{"formula": "Al2GaBAs4", "sg": "P3m1, No. 156", "xc": "DFT (PBEsol)", "bulk elastic modulus [GPa]": 79}
{"formula": "Si3C", "sg": "P31m, No. 157", "xc": "DFT (PBEsol)", "bulk elastic modulus [GPa]": 137}
{"formula": "AlMo2WN4", "sg": "P3m1, No. 156", "xc": "DFT (PBEsol)", "bulk elastic modulus [GPa]": 264}
{"formula": "ordered In0.8Ga0.2P0.8As0.2", "sg": "Imm2, No. 44", "xc": "PET-MAD-S 1.6 (machine-learned potential)", "bulk elastic modulus [GPa]": 65}
{"formula": "CdBeGeO4", "sg": "I-4, No. 82", "xc": "DFT (PBEsol)", "bulk elastic modulus [GPa]": 103}
{"formula": "ordered Na2Se0.5S0.5", "sg": "Pmmn, No. 59", "case": "2 + 2 superlattice", "xc": "PET-MAD-S 1.6+D3(BJ) (machine-learned potential)", "bulk elastic modulus [GPa]": 28}
{"formula": "Sc2ZnTiO6", "sg": "R-3", "xc": "HSE06 hybrid DFT", "bulk elastic modulus [GPa]": 158}
{"formula": "ordered In0.5Al0.5P0.5Sb0.5", "sg": "P2221, No. 17", "xc": "r2SCAN meta-GGA", "bulk elastic modulus [GPa]": 61}
{"formula": "ordered NbAs0.5P0.5", "sg": "R3m, No. 160", "xc": "DFT (PBEsol)", "bulk elastic modulus [GPa]": 173}
{"formula": "ordered Al0.5In0.25Ga0.25As0.25Sb0.75", "sg": "Amm2, No. 38", "xc": "vdW-DF2", "bulk elastic modulus [GPa]": 36}
{"formula": "BeCs4P2", "sg": "R-3m, No. 166", "xc": "MACE-MPA-0 (machine-learned potential)", "bulk elastic modulus [GPa]": 15}
{"formula": "IrSF", "sg": "P3m1, No. 156", "xc": "vdW-DF-C09", "bulk elastic modulus [GPa]": 82}
{"formula": "Au2TiNb2", "sg": "I4/mmm, No. 139", "xc": "DFT (PBEsol)", "bulk elastic modulus [GPa]": 181}
{"formula": "La3Se2SF3", "sg": "R32, No. 155", "xc": "PET-MAD-S 1.6+D3(BJ) (machine-learned potential)", "bulk elastic modulus [GPa]": 86}
{"formula": "ordered SrSb0.5As2.5", "sg": "Cm, No. 8", "xc": "DFT (PBEsol)", "bulk elastic modulus [GPa]": 42}
{"formula": "ordered In0.5Ga0.5Te", "sg": "Pmn21, No. 31", "xc": "DFT (PBEsol)", "bulk elastic modulus [GPa]": 33}
{"formula": "Sn2CdPbSe4", "sg": "C2/m, No. 12", "xc": "PET-MAD-S 1.6 (machine-learned potential)", "bulk elastic modulus [GPa]": 46}
{"formula": "Rh4YCa", "sg": "F-43m, No. 216", "xc": "PET-OMAD-S (machine-learned potential)", "bulk elastic modulus [GPa]": 151}
{"formula": "RhLaLiSb", "sg": "F-43m, No. 216", "xc": "PET-OMAD-S (machine-learned potential)", "bulk elastic modulus [GPa]": 88}
{"formula": "InBiS3", "sg": "P21/m, No. 11", "xc": "DFT (PBEsol)", "bulk elastic modulus [GPa]": 27}
{"formula": "Y4Al2O", "sg": "I4/mmm", "xc": "DFT (PBEsol)", "bulk elastic modulus [GPa]": 72}
{"formula": "NbIrCo2", "sg": "P4/mmm", "xc": "DFT (PBEsol)", "bulk elastic modulus [GPa]": 288}
{"formula": "CdPb3Se2Te2", "sg": "R-3m, No. 166", "xc": "GFN1-xTB (tight binding)", "bulk elastic modulus [GPa]": 71}
{"formula": "AlBN2", "sg": "Pmc21, No. 26", "xc": "PET-OMAD-S (machine-learned potential)", "bulk elastic modulus [GPa]": 261}